First-principles data

1. Zn/Si co-substituted wurtzite GaN with cation-site fractions of 16.7% Zn and 16.7% Si, (0001) layer biaxially strained by +2%, one quasi-random Ga32Zn8Si8N48 structure, one polar domain: DFT (PBEsol) (remark: not checked against measurements) stress-form piezoelectric constant (e33) 0.99 C/m2, stress-form piezoelectric constant (e31) -0.20 C/m2, stress-form piezoelectric constant (e15) -0.18 C/m2, e31,eff of a substrate-clamped thin film -0.46 C/m2
2. monoclinic P21/c ZrO2 doped with 6.25% Si on the cation sites, epitaxially strained to the (001) plane of the polar phase at -2% biaxial strain, in its own lowest-energy orientation, single Zr30Si2O64 SQS: DFT (PBEsol) (remark: not checked against measurements; the monoclinic phase is strongly distorted) mean static dielectric constant at fixed strain 19.6, static ε^S33 in the film frame, long axis along the normal and twofold axis in the plane 18.2, one third of the trace of the optical dielectric tensor 5.19, smallest principal component of the clamped static dielectric tensor 17.8, middle principal static relative permittivity at fixed strain 18.7, maximum principal static dielectric constant, strain-clamped 22.5